With DFT (PBEsol), we obtain for ordered ZnSe0.75S0.25 (No. 221) a formation energy of -0.43 eV/atom. With vdW-DF2, we obtain for TaS2 (No. 166) (remark: doubtful: it includes the strain energy of another functional's geometry) a formation energy of -1.14 eV/atom. In experiments on TaS2 (hexagonal), the formation enthalpy is -354 kJ/mol (298 K).